DFT results

Within r2SCAN+U, Ni2O(BO3) in Pnma is found to have a bulk modulus of 171 GPa.
LaMgSi in I4/mmm was studied in r2SCAN, where its bulk modulus equals 58 GPa.
YZrS in P4/nmm was studied in r2SCAN, where its bulk modulus equals 88 GPa.
Zr₄Co₄Si₇ in I4/mmm was studied in r2SCAN, where its bulk modulus equals 188 GPa.
Cu₂ZrTeSeS in C2/m was studied in r2SCAN, where its bulk modulus equals 41 GPa.
Within r2SCAN, zinc cadmium selenocyanate in I4̄ is found to have a bulk modulus of 10 GPa.
Ag₂BiInS₄ in Pmn2₁ was studied in r2SCAN+rVV10, where its bulk modulus equals 41 GPa.
Within r2SCAN+U, ferric arsenate in Imma is found to have a bulk modulus of 95 GPa.
Within r2SCAN+rVV10, C2H6MnO6P2 in P-1 is found to have a bulk modulus of 59 GPa.
Within r2SCAN+rVV10, SbSe₂ in R3̄m is found to have a bulk modulus of 32 GPa.
Within r2SCAN, Fe2CoAl in F-43m is found to have a bulk modulus of 167 GPa.
NiCuGa in Cm was studied in r2SCAN, where its bulk modulus equals 168 GPa.
Na₃Ca₂OsO₆ in C2/m was studied in r2SCAN, where its bulk modulus equals 84 GPa.
calcite-type GaBO3 in R-3c was studied in r2SCAN, where its bulk modulus equals 215 GPa.
Within r2SCAN+U, strontium hexaferrite (SrFe₁₂O₁₉) is found to have a bulk modulus of 183 GPa.
Ni₃Mn(PO₄)₄ in Pm was studied in r2SCAN+U, where its bulk modulus equals 74 GPa.
Y₂Pt₄Ga₅ in Fmmm was studied in r2SCAN, where its bulk modulus equals 138 GPa.
Within r2SCAN, CrTi₂Se₄ in C2/m is found to have a bulk modulus of 66 GPa.
Ti3VIn2 in P-3m1 was studied in r2SCAN, where its bulk modulus equals 98 GPa.
C13H11N3O3 in Pc was studied in r2SCAN+rVV10, where its bulk modulus equals 15 GPa.
ordered In₀.₇₅Al₀.₂₅N in Cm was studied in r2SCAN, where its bulk modulus equals 154 GPa.
Pd₁₂AuB₄ in Im3̄ was studied in r2SCAN, where its bulk modulus equals 164 GPa.
C₁₃H₈AgF₃N₄O₃S₂ in P1̄ was studied in r2SCAN+rVV10, where its bulk modulus equals 24 GPa.
Within r2SCAN+rVV10, Ba₄RhCu in P2/m is found to have a bulk modulus of 12 GPa.
Within r2SCAN+U, Mg14ZnVO16 in P4/mmm is found to have a bulk modulus of 170 GPa.
Within r2SCAN, HfIr4Al3 in P4/mmm is found to have a bulk modulus of 241 GPa.
Within r2SCAN, Mg4Ag2Ga5 in P2/m is found to have a bulk modulus of 64 GPa.
Fe2Ni5 in C2/c was studied in r2SCAN, where its bulk modulus equals 199 GPa.
Within r2SCAN, LaIrAl₁₁ in C2/m is found to have a bulk modulus of 98 GPa.
Within r2SCAN+rVV10, Mg(H₂PO₄)₂·2H₂O in P2₁/c is found to have a bulk modulus of 52 GPa.
Zr₂TiPd₄P₄ in Pm was studied in r2SCAN, where its bulk modulus equals 152 GPa.
SrNi₃(CO₃)₄ in R32 was studied in r2SCAN+U, where its bulk modulus equals 123 GPa.